{"formula": "BiCa2Au2Sb", "sg": "P-4m2, #115", "xc": "vdW-DF-cx", "mean density of states in a window of roughly ±0.4 eV centred on E_F [states/eV per atom]": 0.102, "mixing enthalpy with respect to F-43m AuCaBi and F-43m AuCaSb [meV/atom]": 2.167}
{"formula": "MgS2", "sg": "Pa-3, #205", "case": "under biaxial strain of +2% in the (001) plane, other dimensions fixed", "xc": "r²SCAN", "strain energy per atom [meV/atom]": 7.010, "average in-plane stress (tensile positive) [GPa]": 2.925}
{"formula": "Mn2BeO3", "sg": "Imm2, #44", "xc": "HSE", "remark": "not the ground state", "conduction-band effective mass [mₑ]": 0.34}
{"formula": "CuIrLaCa", "sg": "Amm2, #38", "xc": "HSE", "transverse sound velocity v_t of the polycrystalline aggregate [km s⁻¹]": 1.936, "Debye temperature from elastic wave velocities [K]": 223.9}
{"formula": "Sn2CuNiCo", "sg": "P3m1, #156", "xc": "r²SCAN", "atomic volume [Å³ per atom]": 15.5}
{"formula": "ordered Cd0.2Hg0.6Zn0.2S", "sg": "R3m, #160", "case": "external pressure of 2 GPa", "xc": "Stillinger-Weber (force field)", "remark": "without LO-TO splitting", "top zone-centre optical mode [cm⁻¹]": 462}
{"formula": "ordered Sn2ZnS1.5Se1.5", "sg": "P3m1, #156", "xc": "AM05+U", "conduction-band effective mass [mₑ]": 0.97}
{"formula": "Ga2GeS", "sg": "I-42d, #122", "xc": "r²SCAN", "remark": "doubtful: two programs disagree under PBEsol", "lattice thermal conductivity (κ_xx + κ_yy + κ_zz)/3 at 300 K [W/m·K]": 9.802, "phonon thermal conductivity perpendicular to the c-axis at 300 K [W/m·K]": 9.841, "average lattice thermal conductivity of the isotopically pure crystal at 300 K [W/m·K]": 9.987}
{"formula": "ZnRhIrTa", "sg": "I-4m2, #119", "xc": "HSE", "mean density of states in a window of roughly ±0.2 eV centred on E_F [states/eV per atom]": 0.226, "average electron speed at the Fermi level [10⁵ m/s]": 8.646, "Voigt–Reuss–Hill shear modulus [GPa]": 109.8, "isotropic Young's modulus in the Voigt–Reuss–Hill (VRH) scheme [GPa]": 288.6, "elastic constant C11 [GPa]": 344.1, "elastic constant C12 [GPa]": 196.9}
{"formula": "ordered Cs0.5K0.5LiSe", "sg": "P4mm, #99", "xc": "r²SCAN", "atomic volume [Å³ per atom]": 27.5}
{"formula": "TiMoWC3", "sg": "P-6, #174", "xc": "r²SCAN", "remark": "without LO-TO splitting", "top zone-centre optical mode [cm⁻¹]": 664}
{"formula": "Nb4GePN2", "sg": "P-6m2, #187", "xc": "r²SCAN", "phonon contribution to the basal-plane electrical resistivity at 300 K [uOhm cm]": 48.55, "phonon-induced electrical resistivity in the c direction at 300 K [uOhm cm]": 50.29, "electron-phonon coupling constant λ": 1.113, "average distance an electron travels between collisions at 300 K [nm]": 2.542}
{"formula": "AgAlTe2", "sg": "P-4m2", "xc": "GGA-PBEsol", "elastic constant C13 [GPa]": 43.16, "elastic constant C33 [GPa]": 66.90, "elastic constant C44 [GPa]": 21.75, "Poisson's ratio ν_H in the Hill approximation": 0.353, "longitudinal sound velocity v_l (polycrystalline) [km s⁻¹]": 3.653, "transverse sound velocity v_t of the polycrystalline aggregate [km s⁻¹]": 1.742}
{"formula": "InScGaN3", "sg": "P2/m, #10", "xc": "r²SCAN", "conduction-band effective mass [mₑ]": 0.22}
{"formula": "NbTiSrBaO6", "sg": "F-43m, #216", "xc": "r²SCAN", "electron-phonon coupling constant λ": 0.191, "average distance an electron travels between collisions at 300 K [nm]": 13.02}
{"formula": "InPd2Ta", "sg": "P4/mmm, #123", "xc": "GGA-PBEsol", "mean ρ_0 × λ over crystal directions [10⁻¹⁶ Ω m²]": 8.480, "bulk resistivity × MFP, basal plane [10⁻¹⁶ Ω m²]": 7.634, "out-of-plane (c-axis) ρλ product [10⁻¹⁶ Ω m²]": 10.89, "Poisson's ratio ν_H in the Hill approximation": 0.351, "longitudinal sound velocity v_l (polycrystalline) [km s⁻¹]": 4.390, "transverse sound velocity v_t of the polycrystalline aggregate [km s⁻¹]": 2.104}